Within RPBE//r2SCAN+rVV10, the reaction SiH4(g) → SiH3* + H* (dissociative adsorption) at the two atoms of one dimer (bare Ge and bare Ge) on adsorbate-free Si(001)-(2×1) (surface supercell of 2.36 nm²) (remark: not checked against measurements) is found to have an adsorption energy before reaction (negative if bound) of 0.17 eV and a reaction energy (from the separated reactants to the product) of -0.94 eV.

Within HSE06 (partly with r2SCAN force constants) + T-matrix and Boltzmann transport, substitutional As on the Zn site in wurtzite ZnO (q = +1, defect density 1×10²⁰ cm⁻³, without phonon-carrier scattering, orientational average) (remark: the same calculation in r2SCAN missed its lab check on dopants that give free carriers) is found to have a lattice thermal conductivity at 300 K (with only the defect's mass change) of 53.8 W/(m K).

a single Co adatom on a monolayer of Co adopting the in-plane lattice of Cu(100) was studied in RPBE (remark: not checked against measurements; the added element's arrangement is assumed), where its hopping diffusion barrier in the easiest direction equals 0.698 eV and its barrier for exchange with a surface atom equals 0.490 eV.

gaseous ZnCl(NH2)⁻ (doublet, anion of: amidochlorozinc) was studied in ωB97X-D3(BJ), where its Hirshfeld charge on the Zn atom equals -0.03 e, its Hirshfeld charge on the Cl atom equals -0.54 e, its Hirshfeld charge on the amido ligand equals -0.43 e, its Hirshfeld spin population on the Zn atom equals 0.81, its Hirshfeld spin population on the Cl atom equals 0.08 and its Hirshfeld spin population on the amido ligand equals 0.12.

Within r2SCAN + harmonic transition-state theory, near-interface regular oxygen atom, a-Al2O3 on a-InGa3Zn2O8 (3.0 Å into the amorphous Al2O3 from interface 1, total charge +1, reaction: O-H → H on another O, sought towards the channel's middle) (remark: one path at one site in one model; only H's modes are counted; no tunnelling; not checked against measurements) is found to have a kinetic isotope effect on the forward rate, hydrogen over deuterium (at 125 °C) of 4.0, a kinetic isotope effect on the forward rate, hydrogen over deuterium (at 400 °C) of 2.5, a kinetic isotope effect on the reverse rate, hydrogen over deuterium (at 125 °C) of 3.7 and a kinetic isotope effect on the reverse rate, hydrogen over deuterium (at 400 °C) of 2.3.

The reaction Ru(tmm)(CO)3 → Ru(tmm)(CO)2* + CO* (Ru(tmm)(CO)3 = tricarbonyl(trimethylenemethane)ruthenium) at a full inhibitor layer of (dimethylamino)trimethylsilane (bound by SiMe3(NMe2) → SiC5H14N* + ½ H2; 2.0 per nm²) on bare Co(0001) surface (supercell area of 1.47 nm²) was studied in optB88-vdW//r2SCAN+rVV10 (remark: not checked against measurements; the inhibitors move aside, over an unknown barrier), where its reaction energy (from the separated reactants to the adsorbed products) equals -2.01 eV.

An O atom (bonded to 2 In and 1 Zn; 3.22 Å from the defect) at an O vacancy (charge 0; the missing O was bonded to 3 In; nearest metals In at 1.8 Å, In at 1.8 Å, In at 2.1 Å, Ga at 3.6 Å and Zn at 3.7 Å) in amorphous InGaZnO_x (In/Ga/Zn molar ratio 3/1/2) was studied in r2SCAN meta-GGA (remark: not checked against measurements; a learned potential made the glass; with the core hole its sign may differ), where its initial-state O 1s binding-energy shift (relative to its element's mean in the defect-free film) equals -0.31 eV and its initial-state O 1s binding-energy shift (relative to the same atom without the defect) equals -0.04 eV.

A Zr atom (bonded to 7 O at 2.01 to 2.30 Å; 4.9 Å into the orthorhombic Hf0.5Zr0.5O2 from the electrode's outer plane that the polarization points towards) in a stack of W(001)/o-Hf0.5Zr0.5O2/W(001) capacitor was studied in r2SCAN meta-GGA (remark: one small model of the interface), where its Bader charge of Zr (ground state) equals 2.68 e.

Within HSE06//r2SCAN+rVV10, the reaction HBr(g) → HBr(surface, split or whole) on initially clean Ge(100)-p(2×2) with buckled dimers after adsorption of 6.3 HBr molecules per nm² (cell area 1.28 nm²) (remark: r2SCAN+rVV10 missed its lab check on metals; a rebuilt layer, which a real surface needn't reach) is found to have a mean reaction energy (from zero up to this coverage) of -1.13 eV and a mean reaction energy (from 4.7 per nm² up to this coverage) of -0.32 eV.

the gas-phase reaction CH2CHCHCCH2 → CH2CHCCCH2 + H was studied in optB88-vdW//PBE0-D3(BJ) (remark: not checked against measurements), where its reaction enthalpy at 298 K equals 346.7 kJ/mol.

Within r2SCAN+rVV10//rev-vdW-DF2, CH3CH2OH(ads) → CH3CH2O(ads) + H(ads) on Mo(110) at a Br precoverage of 5.3 nm⁻² (A = 1.12 nm²) (remark: the same calculation in rev-vdW-DF2 missed its lab check on clean surfaces' barriers; the layer rearranges into a higher form than its reference, and a lower one may exist; any barrier to entering the layer is left out) is found to have an energy of the transition state relative to the gas-phase reactant of -0.35 eV.

Within scalar-relativistic r2SCAN, the Ge–Os pair (neutral atoms, isolated) (lowest state identified, spin-unrestricted SCF) is found to have a net number of unpaired spins (1.5 Å apart) of 2, a net number of unpaired spins (1.6 Å apart) of 2, a net number of unpaired spins (1.8 Å apart) of 2 and a net number of unpaired spins (2 Å apart) of 2.

Within r2SCAN meta-GGA, an In atom (neighbours O at 2.04, 2.14, 2.18, 2.19 and 2.20 Å; nearest metal In at 3.23 Å; 2.89 Å from the defect) at interstitial H (charge +1; as a hydroxyl; nearest metals In at 2.5 Å, In at 2.5 Å, In at 2.7 Å, In at 2.8 Å and In at 2.9 Å) in a-In2O3 (remark: such values missed their lab check, which had only other elements; a learned potential made the glass) is found to have a quadrupole coupling C_Q of ¹¹⁵In of 285 MHz and a field-gradient asymmetry η of 0.55.

MeSH adsorbed on TiN(111), with a full layer of O in the places of the next N (coverage 1.08 per nm², intact) was studied in vdW-DF2 (remark: the slab relaxes otherwise than in r2SCAN+rVV10; an idealized termination), where its shortest bond from adsorbate S to surface Ti equals 2.58 Å.

A C atom (bonded to H, 2 C and Ir; C-C 1.42 to 1.43 Å, C-Ir 2.27 Å; one of 2 alike) of gaseous (1,3-cyclohexadiene)(methylcyclopentadienyl)iridium (Ir(MeCp)(chd)) (isolated molecule) was studied in RPBE ΔSCF on r2SCAN+rVV10 geometries (remark: its lab check passed, but lacked some of these elements), where its core-level C 1s binding energy (from the vacuum level, calibrated to one measured line) equals 289.98 eV and its core-level C 1s binding-energy shift (relative to C bonded to 4 H in gaseous CH4) equals -0.86 eV.

Within HSE06 on r2SCAN geometries, an O atom (bonded to 1 Ga and 3 Zn at 1.88 to 2.33 Å) in amorphous In-Ga-Zn oxide (In:Ga:Zn = 1:1:4) (defect-free, quenched sample 1) (remark: such values missed their lab check; a learned potential made the glass) is found to have a quadrupole coupling C_Q of ¹⁷O of 2.79 MHz.

the reaction NbCp(CO)* → Nb(Cp)* + CO* on Si-terminated NbSi2(10-12) was studied in RPBE//rev-vdW-DF2 (remark: this method puts whole depositions too far uphill; the surface itself rearranges), where its reaction energy (each species adsorbed separately) equals -0.82 eV.

the SiH(ads) layer on hex-MoSi2(10-11) (Si-term.) (A = 1.07 nm²) was studied in r2SCAN+rVV10//rev-vdW-DF2 (remark: not checked against measurements), where its mean formation energy per adsorbate (13.1 per nm², against SiH4(g) and H2(g)) equals -0.16 eV and its mean formation energy per adsorbate (14.1 per nm², against SiH4(g) and H2(g)) equals -0.06 eV.

La3Al in Pm-3m, no. 221 (relaxed using the r2SCAN functional) was studied in r2SCAN + SOC (remark: the lattice has imaginary phonons at 295 K in one or more functionals), where its ballistic conductance per area (across the (001) plane) equals 0.609 ×10¹⁵ S/m², its ballistic conductance per area (across the (110) plane) equals 0.633 ×10¹⁵ S/m² and its ballistic conductance per area (across the (111) plane) equals 0.645 ×10¹⁵ S/m².

Within optB88-vdW//rev-vdW-DF2, surface decomposition of C2H6* to C2H5* + H* on the Si termination of tetragonal-phase WSi2(112) (remark: the same calculation in rev-vdW-DF2 missed its lab check) is found to have an activation barrier from the adsorbed reactant of 1.42 eV and an energy of the transition state relative to the gas-phase reactant of 1.13 eV.

amorphous indium zinc oxide (In:Zn = 1:2 in atomic ratio) with interstitial hydrogen (two H–Zn bonds (1.63 Å, 1.71 Å), first O neighbour of H at 2.50 Å, defect in the -1 charge state) was studied in r2SCAN meta-GGA (remark: a learned potential made the glass; this method's wavenumbers just missed their lab check), where its highest harmonic wavenumber of H equals 1501 cm-1 and its Bader charge of H equals -0.41 e.

RuO4 adsorbed on a full inhibitor layer of butylphosphonic acid (bound by BuPO3H2 → PC4H10O3* + ½ H2; 5.7 per nm²), less one molecule per cell, on bare Ru(0001) surface (1.57 nm² supercell, gas pressure 10 Pa) was studied in transition-state theory on r2SCAN+rVV10 (remark: not checked against measurements; it binds more strongly between the inhibitors; the adsorbed precursor is ionized, so this holds only at about one per cell; the reference layer relaxed to a lower form; with estimated vibrations), where its log10 of the equilibrium fractional coverage by the intact molecule, ignoring reactions (250 °C) equals 0.0.

Within ωB97M-V//ωB97X-D3(BJ), gaseous GeMe3(OSiH3) (name: trimethyl(siloxy)germane) is found to have a change in the cation's energy on relaxing from the neutral's geometry of -0.70 eV.

Within DFT (PBEsol), P21/c HfO2 with 6.25% Y on the cation sublattice, 1.56% compensating vacancies on the O sublattice and sequential dopant filling of adjacent (010) cation planes (indexed in the polar cell) (fully relaxed Hf30Y2O63 supercell) is found to have a shortest edge of the pseudocubic cell of 5.120 Å, a middle edge of the pseudocubic cell of 5.188 Å and a longest edge of the pseudocubic cell of 5.288 Å.

Within r2SCAN meta-GGA, an In atom (bonded to 5 O at 2.10 to 2.15 Å) in amorphous InGaZnO_x (In/Ga/Zn molar ratio 5/1/3) (quenched structure 1, no defects) (remark: such values missed their lab check, which had only other elements; a learned potential made the glass) is found to have a quadrupole coupling C_Q of ¹¹⁵In of -149 MHz and a field-gradient asymmetry η of 0.80.

Within rev-vdW-DF2//r2SCAN+rVV10, the reaction Sn(acac)2* + F* + Sn(acac)2(g) → Sn(acac)3* + SnF(acac)(g) at a top Sn atom (originally bonded to 5 O and 1 F) on fluorinated (110)-oriented rutile SnO2 with a surface fluorine concentration of 9.3 atoms nm⁻² (cell area 1.29 nm²) (remark: not checked against measurements; a state may be metastable; crowded by its periodic images; sensitive to the slab's thickness) is found to have a reaction energy of the ligand's uptake of 0.24 eV.

the gas-phase dissociative ionization e⁻ + MoCl(NH2) → Mo(NH2) + Cl⁺ + 2 e⁻ was studied in B2GP-PLYP-D3(BJ)//ωB97X-D3(BJ) (remark: not checked against measurements; a structure keeps a stray imaginary mode), where its thermochemical threshold energy at 0 K equals 17.38 eV.

A Zn atom (neighbours O at 1.89, 1.93, 1.94 and 2.19 Å; nearest metal Ga at 2.77 Å; 2.83 Å from the defect) at an O vacancy (charge +2; the missing O was bonded to 1 In, 2 Ga and 1 Zn; nearest metals Ga at 2.1 Å, Ga at 2.2 Å, In at 2.5 Å, Zn at 2.8 Å and Ga at 3.7 Å) in low-density non-crystalline InGaZnO4 (mass density 5.53 g/cm³) was studied in r2SCAN meta-GGA (remark: such values missed their lab check; a learned potential made the glass), where its quadrupole coupling C_Q of ⁶⁷Zn equals 32.6 MHz and its field-gradient asymmetry η equals 0.48.

a substrate-free ZrO2 film 3 cation layers thick, cut parallel to the (101) plane of the tetragonal P42/nmc crystal (Miller indices referred to a 3.6 × 3.6 × 5.2 Å cell, 4 H2O adsorbed per 45 Å² surface cell on each side) was studied in HSE06 on r2SCAN+rVV10 geometries (remark: not checked against measurements; sensitive to the arrangement of H; the k-mesh can miss a band edge), where its electron affinity (from the bulk band edge, mean of both faces) equals 0.92 eV.

Within optB88-vdW//rev-vdW-DF2, the reaction C2H6* → 2 CH3* on Mo/N-terminated β-Mo2N(001) (remark: the same calculation in rev-vdW-DF2 missed its lab check) is found to have an activation barrier from the adsorbed reactant of 2.39 eV and an energy of the transition state relative to the gas-phase reactant of 2.01 eV.

the gas-phase reaction AuMe(OH2) → AuMe + H2O was studied in r2SCAN-D4//PBE0-D3(BJ) (remark: this method missed its lab check), where its bond dissociation enthalpy at 298 K equals 71.4 kJ/mol.

Within ωB97M-V//ωB97X-D3(BJ), CF3CO⁺ → CF3⁺ + CO (gas phase) (parent molecule: trifluoroacetyl radical) (remark: not checked against measurements) is found to have a dissociation energy at 0 K of 0.64 eV.